Simulation summary

## Zn-Sn co-doped wurtzite AlN with 25% Zn and 25% Sn on the cation sites, stress-free, one quasi-random Al24Zn12Sn12N48 cell
r2SCAN+rVV10 results
average Z*_Born(N) for directions perpendicular to c: -2.60 e
average Born effective charge of N along the c axis: -2.74 e

## Si(100) slab with Br surface coverage of 8.5 atoms per square nanometre, built from the bare p(2×2) surface with buckled dimers, removal of one surface atom as SiBr3(g), 1.18 nm² cell
r2SCAN+rVV10 results
remark: not checked against measurements; a rebuilt layer, which a real surface needn't reach; an upper bound
ΔE_rem (minimum over sites found, any ligands supplied by the surface): 2.33 eV

## the reaction CoH(PF3)* → Co(PF3)* + H* on Co(0001)
r2SCAN+rVV10//rev-vdW-DF2 results
remark: this method puts whole depositions too far uphill; a ligand is bound by another atom than usual; a bond is so stretched that an adsorbate may be little more than its pieces
ΔE_rxn (species adsorbed separately): -0.19 eV

## beta-Si3N4 (space group P63/m), N on Si's site, net spin 0 μB at charge +1 and 1 μB at charge 0
HISS results
remark: a lower electronic state was found; such values missed their lab check
Franck–Condon energy EFC in final charge state +1, from the ground-state geometry of initial charge state 0: 1.39 eV
electron–phonon coupling strength (Huang–Rhys factor) in charge state +1, from the geometry of charge state 0: 19
effective phonon energy ħΩ in charge state +1, along the +1/0 configuration coordinate: 68 meV
Franck–Condon energy EFC in final charge state 0, from the ground-state geometry of initial charge state +1: 3.06 eV
electron–phonon coupling strength (Huang–Rhys factor) in charge state 0, from the geometry of charge state +1: 72
effective phonon energy ħΩ in charge state 0, along the +1/0 configuration coordinate: 40 meV

## the reaction CH2OH* → CH2* + OH* on Al-terminated Al3Ti(110)
harmonic transition-state theory on RPBE//rev-vdW-DF2 results
log10 of the forward rate coefficient in s⁻¹ at 200 °C: 5.4
log10 of the forward rate coefficient in s⁻¹ at 300 °C: 6.7
log10 of the forward rate coefficient in s⁻¹ at 400 °C: 7.6
log₁₀(k_−1/s⁻¹), reverse step, per site with θ = 1 for each reacting adsorbate, T = 300 °C: -5.1

## low-density amorphous InGaZnO4 (5.53 g/cm³), In atom (bonded to 5 O at 2.04 to 2.19 Å), defect-free, quenched sample 5
r2SCAN with semicore states results
remark: such values missed their lab check, which had only other elements; a learned potential made the glass
indium-115 quadrupolar coupling C_Q: 211 MHz

## CH3CCHC on Rh(111)
rev-vdW-DF2 results
minimum adsorbate–surface C–Rh distance: 1.93 Å
longest C–C bond in the adsorbed species: 1.51 Å
length of the C–H bond in the adsorbed state: 1.10 Å

## 4H-SiC (space group P6_3mc), C self-interstitial complexed with a P substitutional on Si, 4H polytype, charge 0, Cs symmetry, local vibrational mode: the highest of 4, mainly a stretch of C-C
RPBE at r2SCAN's lattice results
harmonic frequency: 1444 cm^-1

## dissociation of adsorbed CH2CHCH(CH2)O into adsorbed CH2CH(O)CHCH and H on Ir(111)
rev-vdW-DF2 results
remark: not checked against measurements
ΔE_rxn (species adsorbed separately): 0.08 eV

## gaseous GeCl(NMe3), name: chloro(trimethylamine)germanium
ωB97M-V//ωB97X-D3(BJ) results
remark: not checked against measurements
AEA to a weakly bound anionic complex of fragments: 0.42 eV

## gas-phase dissociation AlCl2(NMe3) → AlCl2 + NMe3
PBE0-D3(BJ)//ωB97X-D3(BJ) results
remark: not checked against measurements
bond strength (BDE, 0 K): 1.41 eV

## OH-terminated m-HfO2(-111) (terminal OH: 2.3 nm⁻², bridging OH: 2.3 nm⁻²), As atom (bonded to 3 H, and to Hf of the surface) of intact adsorbed AsH3, coverage 0.76 per nm²
r2SCAN ΔSCF on r2SCAN+rVV10 geometries results
remark: not checked against measurements
As 3d5/2 binding energy shift relative to As bonded to 3 H in gas-phase AsH3: -0.80 eV
As 3d5/2 binding-energy shift excluding final-state relaxation, relative to As coordinated to 3 H in gaseous AsH3: 0.74 eV
final-state effect on the As 3d5/2 core-electron binding energy shift from As bonded to 3 H in gaseous AsH3: -1.54 eV

## wurtzite AlN with Dy on 25% of the cation sites, stress-free, one quasi-random Al36Dy12N48 cell, single domain
r2SCAN+rVV10 results
remark: not checked against measurements
piezoelectric coefficient e33: 1.82 C m⁻²
piezoelectric coefficient e31: -0.73 C m⁻²
piezoelectric coefficient e15: -0.40 C m⁻²
piezoelectric modulus e31,f of a laterally clamped film: -1.54 C m⁻²

## Hf (space group P6_3/mmc), N–vacancy complex, vacancies in equilibrium, under 1 bar of N2, if no compound forms
DFT-r2SCAN results
remark: not checked against measurements; a site further from the vacancy may bind it more; beyond the dilute limit, so only a formal value
log10 of the equilibrium concentration of dissolved N in atoms per host atom at 100 °C: 13.5
log10 of the equilibrium concentration of dissolved N in atoms per host atom at 400 °C: 5.9
log10 of the equilibrium concentration of dissolved N in atoms per host atom at 800 °C: 2.4

## amorphous AlOF, reaction Al(C2H5)3* → Al vacancy + Al(C2H5)3(g) at a top Al atom (originally bonded to 4 F and 2 O), in a rebuilt form of the surface, 1.39 nm² cell
ωB97M-V//r2SCAN+rVV10 results
remark: not checked against measurements; a state may be metastable; one site of one small amorphous model
energy cost of releasing the etch product from the surface into the gas phase: 2.00 eV

## isolated neutral Na–Ru diatomic system, lowest electronic state found
scalar-relativistic r2SCAN results
energy spacing of the two most stable electronic configurations identified at an interatomic distance of 2 Å: 0.26 eV
energy spacing of the two most stable electronic configurations identified at an interatomic distance of 2.2 Å: 0.17 eV
energy spacing of the two most stable electronic configurations identified at an interatomic distance of 2.4 Å: 0.09 eV

## reaction NH* + O* → OH* + N* on Al-terminated RuAl(100)
harmonic transition-state theory on r2SCAN+rVV10//rev-vdW-DF2 results
remark: the same calculation in rev-vdW-DF2 missed its lab check on barriers; a lower minimum lies just before the saddle
log10(kf/s⁻¹) at 200 °C, per site at unit coverages: 6.8
log10(kf/s⁻¹) at 300 °C, per site at unit coverages: 7.8
log10(kf/s⁻¹) at 400 °C, per site at unit coverages: 8.5

## gas-phase reaction V(NEt2)4 → VH(NEt2)3 + EtN=CHMe
ωB97M(2)//PBE0-D3(BJ) results
remark: not checked against measurements
ΔH(298 K) of reaction: 177.3 kJ/mol

## gaseous c-C4HF7⁻, doublet, much stretched, anion of: heptafluorocyclobutane
ωB97X-D3(BJ) results
zero-point vibrational energy (ZPVE): 1.392 eV

## amorphous SiO2 with 4.1 OH per nm², reaction O-H* + MoO2Cl2 → O-MoO2Cl* + HCl at a full inhibitor layer of methanesulfonic acid (bound by MeSO3H + OH* → CH3SO3* + H2O; 3.4 per nm²), less one molecule per cell,, 1.45 nm² cell
optB88-vdW//r2SCAN+rVV10 results
remark: not checked against measurements; one patch of a glass that a learned potential made; the slab has a lower form
ETS relative to the separated reactants: 0.22 eV
activation energy from the adsorbed state: 1.05 eV
ΔEr for forming the adsorbed products from the non-interacting reactants: 0.19 eV
energy of the separated products relative to the separated reactants: -0.11 eV

## bare W(110), (cyclopentadienyl)tris(dimethylamido)hafnium adsorbed on a full inhibitor layer of methanesulfonic acid (bound by MeSO3H → CH3SO3* + ½ H2; 6.1 per nm²), less one molecule per cell,, 1.48 nm² cell
transition-state theory on optB88-vdW//r2SCAN+rVV10 results
remark: not checked against measurements; with estimated vibrations
Arrhenius desorption activation energy of the intact molecule at 250 °C: 0.93 eV
150 °C rate constant for desorption as the intact molecule, as log10(k/s⁻¹): 8.1
250 °C rate constant for desorption as the intact molecule, as log10(k/s⁻¹): 10.2
350 °C rate constant for desorption as the intact molecule, as log10(k/s⁻¹): 11.6

## WSe2/MoSe2/WSe2 trilayer with AbA BcB AbA stacking (bottom to top), sites lettered from the bottom, anions in capitals, strained to a common lattice
optB86b-vdW results
remark: not checked against measurements
interlayer distance between the facing atomic planes of layers 1 and 2 from the bottom: 3.179 Å
interlayer distance between the facing atomic planes of layers 2 and 3 from the bottom: 3.179 Å

## reaction cyclo[CH(CH(CH3)2)CH2CH2CH(CH3)CH2CH2]* → cyclo[C(CH(CH3)2)CH2CH2CH(CH3)CH2CH2]* + H* on Ru(0001)
harmonic transition-state theory on RPBE//rev-vdW-DF2 results
remark: the reactant is unbound in this method, so this means little
log10 of the forward rate coefficient in s⁻¹ at 200 °C: -1.3
log10 of the forward rate coefficient in s⁻¹ at 300 °C: 1.2
log10 of the forward rate coefficient in s⁻¹ at 400 °C: 2.9

## CH2C(CH2)NH2* → CH2C(CH2)NH* + H* on the Si-terminated NiSi2(111) surface
harmonic transition-state theory on rev-vdW-DF2 results
remark: this method missed its lab check on barriers
log10 of the forward rate coefficient in s⁻¹ at 200 °C: 6.2
log10 of the forward rate coefficient in s⁻¹ at 300 °C: 7.4
log10 of the forward rate coefficient in s⁻¹ at 400 °C: 8.2
log₁₀(k_−1/s⁻¹), reverse step, per site with θ = 1 for each reacting adsorbate, T = 300 °C: 4.3